First-principles data

According to HSE06 hybrid DFT, K2TaI2Br4 (P-1, triclinic) has a computed energy band gap of 1.22 eV. According to HSE06 hybrid DFT, C2H6NiO6 (P21/c) has a computed energy band gap of 6.03 eV. At the r2SCAN+U level, Mn(SO4)2 (R3, rhombohedral) shows a computed energy band gap of 0.90 eV. According to HSE06 hybrid DFT, Na3FeRh2O6 (C2/m, monoclinic) has a computed energy band gap of 2.91 eV.